We ran transition-state theory on optB88-vdW//r2SCAN+rVV10 (no better than guessing on published processes) on the initial uptake of WCl5 after the inhibitor bis(dimethylamino)dimethylsilane (100 Pa; a full layer wherever it stays) on clean tungsten (110) versus OH-terminated amorphous SiO2 (4.1 OH/nm²) (gas-phase precursor at a pressure of 10 Pa) (remark: r2SCAN+rVV10 missed its lab check on sticking probabilities; first steps on ideal surfaces, not a film's selectivity; one patch of a glass that a learned potential made; the slab has a lower form; this approach missed its lab check on selectivity; uptake on W(110) is rough) and found that its orders of magnitude by which uptake on W(110) is faster than on SiO2 at 250 °C is 4.2.